Simulation summary

We ran r2SCAN+rVV10 on NbICl (space group P-1) and found that its site magnetic moment (max.) is 0.67 Bohr magnetons, its μ0M is 0.00 T and its magnetic energy difference ΔE = E_other − EFM (lowest-energy other order) is -2 meV per magnetic atom.
When Sr3CaSb2O9 (space group P-3m1) is calculated with r2SCANh, the calculated VBM–CBM gap is 3.2 eV.
When Cs2CoH7 (space group Imm2) is calculated with r²SCAN, the net spin moment is 0.0 μ_B/atom.
When Bi2PtO2Se2 (space group Immm) is calculated with HSE06+D3, the ΔEf is -0.8 eV/atom.
When NaMnO2 (space group Pmmn) is calculated with r2SCAN linear response, mean field, the mean-field Néel temperature T_N from linear-response theory is 364 K.
We ran DD-r2SCANH with spin-orbit coupling on CsTlSnBr6 (space group F-43m) and found that its calculated VBM–CBM gap is 3.4 eV.
We ran PBEsol+DMFT at 600 K, paramagnetic on FePS3 (space group P-1) (double counting: following, kelvin: 600) and found that its DMFT band gap in the paramagnetic phase is 1.2 eV, its largest persistent on-site moment along one axis in the paramagnetic DMFT solution is 3.8 Bohr magnetons and its largest unscreened (instantaneous) local moment along one axis within DMFT is 3.80 Bohr magnetons.
We ran r²SCAN on Yb2TiS4 (space group Cmmm) and found that its ΔEf is -2.1 eV/atom.